GGA-PBEsol predicts that LiLa2AuO2Te2 (P-4m2) (on the lattice of LiLa2AuO2Se2) has a Debye temperature Θ$_D$ from the average sound velocity of 274.8 K. LDA gives KScTe2 (R-3m) a Debye temperature Θ$_D$ from the average sound velocity of 234.5 K. GGA-PBEsol gives rhombohedral AlPSeZn (R3m, No. 160) a Debye temperature Θ$_D$ from the average sound velocity of 368.8 K. GGA-PBEsol predicts that orthorhombic CoGa$_2$Ta (Cmcm, No. 63) has a Debye temperature Θ$_D$ from the average sound velocity of 341.3 K. GGA-PBEsol gives orthorhombic In$_2$LaO$_4$ (Cmcm, No. 63) a Debye temperature Θ$_D$ from the average sound velocity of 339.6 K. r²SCAN predicts that tetragonal GeSi (P$\bar{4}$m2, No. 115) has a Debye temperature Θ$_D$ from the average sound velocity of 474.4 K. GGA-PBEsol predicts that tetragonal FeMnSi$_2$ (P4/mmm, No. 123) has a Debye temperature Θ$_D$ from the average sound velocity of 655.2 K. PET-OMAD-S (machine-learned potential) predicts that orthorhombic AlAs$_2$In$_4$P$_3$ (Imm2, No. 44) has a Debye temperature Θ$_D$ from the average sound velocity of 280.6 K. GGA-PBEsol gives orthorhombic Cd$_2$SeTe (Pmn2$_1$, No. 31) a Debye temperature Θ$_D$ from the average sound velocity of 169.5 K. GGA-PBEsol gives tetragonal CrCuTa$_2$ (P4/mmm, No. 123) a Debye temperature Θ$_D$ from the average sound velocity of 252.0 K. MACE-MPA-0 (machine-learned potential) predicts that tetragonal Ga$_2$Ni$_2$Sr (P4/nmm, No. 129) has a Debye temperature Θ$_D$ from the average sound velocity of 248.8 K. GGA-PBEsol predicts that TaZrW2C4 (P2/m) has a Debye temperature Θ$_D$ from the average sound velocity of 605.6 K. r²SCAN predicts that hexagonal InK$_2$ (P6/mmm, No. 191) has a Debye temperature Θ$_D$ from the average sound velocity of 133.9 K. GGA-PBEsol predicts that tetragonal In$_2$MgN$_4$Sn (I$\bar{4}$2m, No. 121) has a Debye temperature Θ$_D$ from the average sound velocity of 412.8 K. GGA-PBEsol predicts that monoclinic P$_2$Pd$_8$Sb (C2/m, No. 12) has a Debye temperature Θ$_D$ from the average sound velocity of 269.3 K. r²SCAN predicts that CTi2 (P-3m1) (on the lattice of CV2) has a Debye temperature Θ$_D$ from the average sound velocity of 655.6 K. MACE-MPA-0 (machine-learned potential) predicts that Ga2Ge2O7 (C2/c) has a Debye temperature Θ$_D$ from the average sound velocity of 454.1 K. r²SCAN gives tetragonal GeTa$_2$ (I4/mmm, No. 139) (in the unit cell of Ta$_2$Sn) a Debye temperature Θ$_D$ from the average sound velocity of 286.5 K. GGA-PBEsol gives tetragonal Al$_2$CdTe$_4$ (P$\bar{4}$2m, No. 111) a Debye temperature Θ$_D$ from the average sound velocity of 189.4 K. GGA-PBEsol predicts that orthorhombic BiO$_4$Sc (Cmmm, No. 65) has a Debye temperature Θ$_D$ from the average sound velocity of 461.1 K and a directional harmonic mean hole mass ⟨1/m$_h$*⟩⁻¹ of 1.595 m0. GGA-PBEsol predicts that NaScW2O8 (P-3m1) has a Debye temperature Θ$_D$ from the average sound velocity of 223.4 K. r²SCAN predicts that Ir8AgAu (P2/m) has a Debye temperature Θ$_D$ from the average sound velocity of 345.6 K. HSE predicts that La2Ag2AlInGa4 (Pmm2) has a Debye temperature Θ$_D$ from the average sound velocity of 277.9 K. GGA-PBEsol gives monoclinic AgMo$_4$Ru$_5$ (C2/m, No. 12) a Debye temperature Θ$_D$ from the average sound velocity of 463.5 K. GGA-PBEsol predicts that TaW2BC (Pmc21) has a Debye temperature Θ$_D$ from the average sound velocity of 398.6 K. HSE gives tetragonal InNb$_2$ (I4/mmm, No. 139) a Debye temperature Θ$_D$ from the average sound velocity of 390.5 K. GGA-PBEsol gives orthorhombic Au$_3$Ta (Pmmn, No. 59) a Debye temperature Θ$_D$ from the average sound velocity of 247.6 K. r²SCAN predicts that trigonal MnO$_6$SrTe (P312, No. 149) has a Debye temperature Θ$_D$ from the average sound velocity of 456.5 K. WC predicts that rhombohedral AgCl$_4$Li$_3$ (R3m, No. 160) has a Debye temperature Θ$_D$ from the average sound velocity of 155.4 K. MACE-MPA-0 (machine-learned potential) gives monoclinic Ge$_2$N$_8$Si$_3$Sn (Pm, No. 6) a Debye temperature Θ$_D$ from the average sound velocity of 569.0 K. GGA-PBEsol gives tetragonal Cs$_2$MgSnTe$_4$ (I$\bar{4}$2m, No. 121) a Debye temperature Θ$_D$ from the average sound velocity of 131.3 K. r²SCAN predicts that monoclinic AgAuCu$_8$ (P2/m, No. 10) has a Debye temperature Θ$_D$ from the average sound velocity of 300.4 K.